Within r2SCAN, K2NaLiS2 in P-4m2, #115 is found to have an E_form of -1.34 eV atom⁻¹.